First-principles data

Crystal  Case  Theory  Remark  Quadrupole coupling C_Q of ¹⁷O [MHz]  Field-gradient asymmetry η
amorphous In-Ga-Zn oxide (In:Ga:Zn = 4:1:1)  O atom (bonded to 3 In; 2.73 Å from the defect) at an O vacancy (charge 0; the missing O was bonded to 4 In; nearest metals In at 1.8 Å, In at 2.0 Å, In at 2.4 Å, In at 2.7 Å and In at 3.6 Å)  DFT (r2SCAN)  such values missed their lab check; a learned potential made the glass; it may ionize in a larger cell  4.97  0.18